r2SCAN+rVV10, with faces that a learned potential relaxed and DFT didn't run on Li4Ce3Ge4 [No. 71] finished: formation energy of a 5 nm nanoparticle from MLIP-relaxed slabs (no DFT relaxation) = -0.517 eV atom⁻¹
r2SCAN, with faces that a learned potential relaxed and DFT didn't run on Hf3Zr9O4 [R32], face: (0 0 1) finished: formation energy of a 5 nm nanoparticle from MLIP-relaxed slabs (no DFT relaxation) = -1.211 eV atom⁻¹
r2SCAN, with faces that a learned potential relaxed and DFT didn't run on Ni21Sn2B6 [No. 225], face: (1 0 0) finished: formation energy of a 5 nm nanoparticle from MLIP-relaxed slabs (no DFT relaxation) = -0.068 eV atom⁻¹
r2SCAN+rVV10, with faces that a learned potential relaxed and DFT didn't run on Ag2HgGeSeS3 [No. 8] finished: formation energy of a 5 nm nanoparticle from MLIP-relaxed slabs (no DFT relaxation) = -0.177 eV atom⁻¹